Rh5Cu (P4/mmm), (110) surface, 7.6 Å film; SOGGA; calculated band gap 0.00 eV
Pt3TeS2Se3, 2D sheet; PBEsol (remark: doubtful); electron affinity 4.17 eV
tetragonal titanium niobium carbide TiNb4C4 (I4/m, no. 87), (001)-oriented surface, 6.7 Å thick film; HSE12s (remark: doubtful: it includes the strain energy of another functional's geometry); surface energy 1.89 J/m²
tetragonal Ir-Rh-Zn compound IrRh2Zn (I-4m2, no. 119), (100)-oriented surface, 7.6 Å thick film; PBEsol; work function 5.05 eV